DFT results

Within r2SCAN meta-GGA, Cl on S's site next to interstitial H in 2H-MoS2 in P63/mmc (2H polytype, at the measured lattice, charge -1, Cs symmetry, local vibrational mode: the 4th highest of 4, mostly of atoms other than the defect's H, in a phonon gap) (remark: its lab check passed, but had no case like this) is found to have a harm. freq. of 263 cm⁻¹ and a harmonic vibrational wavenumber of the ³⁷Cl-substituted defect (³⁷Cl for ³⁵Cl at one Cl atom 2.08 Å from the defect's H) of 259 cm⁻¹.
The band of the bend of OH bonded to two Hf (the 3rd highest in wavenumber of 3 such; one mode per cell) at the reacting site after the step O-H* + HfCl4 → O-HfCl3* + HCl on hydroxylated m-HfO$_2$($\bar{1}$11) surface (OH coverage: 2.3 nm⁻² terminal, 2.3 nm⁻² bridging) (lateral cell size 1.3 nm²) was studied in rev-vdW-DF2 (remark: such values missed their lab check in r2SCAN+rVV10; the product may have lower forms), where its harm. freq. equals 763 cm⁻¹.
The band of the O-H stretch of weakly hydrogen-bonded OH bonded to Ga (one mode per cell) at the reacting site before the step O-SiH2(NHtBu)* + H2O → O-SiH2(OH)* + tBuNH2 (earlier: SiH2(NHtBu)2 binds at O-H and loses NHtBu as tBuNH2) on OH-terminated amorphous InGaZnO$_4$ (6.9 OH nm⁻²) (lateral cell size 1.2 nm²) was studied in DFT (PBEsol) (remark: such values missed their lab check in r2SCAN+rVV10; one small patch, and a learned potential made the glass), where its harm. freq. equals 3683 cm⁻¹.
Within r2SCAN meta-GGA, As on N's site next to B on Ga's site in wurtzite GaN in P63mc (charge 0, Cs symmetry, local vibrational mode: the 3rd highest of 5, in a phonon gap) (remark: its lab check passed, but had no case like this) is found to have a harm. freq. of 450 cm⁻¹ and a harmonic wavenumber ν̃ after ¹¹B → ¹⁰B isotope substitution of the defect boron atom of 455 cm⁻¹.
Within r2SCAN+rVV10, the band of the rock of CH3 bonded to C (mixed with the C-C stretch of CH2 bonded to C and Si; wag of CH2 bonded to C and Si; one mode per cell) at the reacting site after the step O-H* + Si(nPr)Cl3 → O-Si(nPr)Cl2* + HCl on SiO$_2$(101) (α-cristobalite, 4.9 single silanols/nm²) (lateral cell size 1.6 nm²) (remark: such values missed their lab check in r2SCAN+rVV10; the product may have lower forms) is found to have a harm. freq. of 1077 cm⁻¹.
Within RPBE at r2SCAN's lattice, a Be-for-Si substitution (Be$_{Si}$) in 4H-SiC (4H polytype, charge -2, C3v symmetry, local vibrational mode: the 2nd highest of 3, mostly of atoms other than the defect's Be, in a phonon gap) (remark: its lab check passed, but had no case like this) is found to have a harm. freq. of 665 cm⁻¹.
A complex of a N-for-O substitution and a N-for-O substitution (N$_{O}$–N$_{O}$) in rhombohedral LaAlO$_3$ in R$\bar{3}$c (charge +1, C1 symmetry, local vibrational mode: the only one found about its light atoms, mainly a stretch of N-N) was studied in r2SCAN meta-GGA (remark: its lab check passed, but had no case like this), where its harm. freq. equals 1033 cm⁻¹ and its ω$_{harm}$ (¹⁴N → ¹⁵N at both defect N sites) equals 999 cm⁻¹.
The band of the rock of CH3 bonded to C (mixed with the twist of CH2 bonded to C and three Mo; the lower in wavenumber of 2 such; one mode per cell) at the reacting site before the step Et* + H* → C2H6 (earlier: C2H6 dissociates at a bond to H) on bare Mo(110) (1.1 nm² cell) was studied in rev-vdW-DF2 (remark: such values missed their lab check in r2SCAN+rVV10), where its harm. freq. equals 922 cm⁻¹.
A complex of a Ti-for-Mg substitution and a B-for-Mg substitution (Ti$_{Mg}$–B$_{Mg}$) in B1 MgO (charge +1, C1 symmetry, local vibrational mode: the 3rd highest of 4, mostly of atoms other than the defect's B) was studied in HSE06 at r2SCAN's lattice (remark: its lab check passed, but had no case like this), where its harm. freq. equals 883 cm⁻¹.
An Al-for-La substitution (Al$_{La}$) in hexagonal La$_2$O$_3$ in P$\bar{3}$m1 (charge -1, Cs but nearly C3v symmetry, local vibrational mode: the 2nd highest of 4) was studied in PBEsol at r2SCAN's lattice (remark: its lab check passed, but had no case like this), where its harm. freq. equals 655 cm⁻¹.
Within HSE06 at r2SCAN's lattice, N on O's site next to Si on Ga's site in β-Ga2O3 in C2/m (charge 0, at a 4-fold site of O and a 4-fold site of Ga, Cs symmetry, local vibrational mode: the 3rd highest of 4) (remark: its lab check passed, but had no case like this; may lie within the host's longitudinal optical band) is found to have a harm. freq. of 837 cm⁻¹.
Within r2SCAN meta-GGA, a complex of an O vacancy and an Al-for-Y substitution (V$_{O}$–Al$_{Y}$) in cubic Y$_2$O$_3$ in Ia$\bar{3}$ (charge -2, C1 symmetry, local vibrational mode: the highest of 2, mainly a stretch of O-Al) (remark: its lab check passed, but had no case like this; may lie within the host's longitudinal optical band) is found to have a harm. freq. of 652 cm⁻¹ and a harmonic wavenumber after ¹⁶O → ¹⁸O isotopic substitution of one oxygen atom 1.83 Å from the defect's aluminum of 645 cm⁻¹.
A complex of a F self-interstitial and an O-for-F substitution (F$_{i}$–O$_{F}$) in cubic CaF$_2$ (charge -1, C3v symmetry, local vibrational mode: the highest of 3, shared by the defect's O and F) was studied in PBEsol at r2SCAN's lattice, where its harm. freq. equals 479 cm⁻¹.
A complex of interstitial O and a substitutional S atom (O$_{i}$–S$_{Ge}$) in Ge-I (at the measured lattice, charge +1, Cs symmetry, local vibrational mode: the 3rd highest of 3) was studied in RPBE (remark: the cell may be too small), where its harmonic wavenumber for a supercell of 64 lattice sites with single-k-point sampling equals 301 cm⁻¹.
Within rev-vdW-DF2, the band of the Mo-C stretch of C bonded to Mo and O (mixed with the torsion of NH2 bonded to Si; the lower in wavenumber of 2 such; one mode per cell) at the reacting site after the step Mo(CO)6 → Mo(CO)5* + CO on β-Si$_3$N$_4$(0001) surface terminated with 6.0 NH$_2$ and 6.0 NH per nm² (lateral cell size 1.5 nm²) (remark: such values missed their lab check in r2SCAN+rVV10; the product may have lower forms; less sure, as it couples to atoms that were held) is found to have a harm. freq. of 421 cm⁻¹.
A complex of an O-for-As substitution and a Be-for-Al substitution (O$_{As}$–Be$_{Al}$) in zinc-blende AlAs in F$\bar{4}$3m (charge 0, C3v symmetry, local vibrational mode: the highest of 7, 2-fold degenerate) was studied in RPBE at r2SCAN's lattice, where its harmonic wavenumber for a supercell of 64 lattice sites with single-k-point sampling equals 578 cm⁻¹.